Simulation summary

non-crystalline InGaZnO₄, Zn atom (bonded to 4 O; 3.96 Å from the defect) at an O vacancy (charge +2; the missing O was bonded to 2 In and 1 Zn; nearest metals In at 2.0 Å, In at 2.1 Å, Zn at 2.8 Å, Zn at 3.5 Å and Ga at 3.6 Å) / r2SCAN (remark: not checked against measurements; a learned potential made the glass; includes a lasting rearrangement of the glass; without the cell's charged background, about 0.2 eV higher per unit of positive charge; with the core hole its sign may differ) / Zn 1s BE shift (initial state only) vs. mean Zn BE of the defect-free film: 0.12 eV / initial-state Zn 1s core-level shift (CLS) from the same atom's binding energy in the pristine structure: 0.10 eV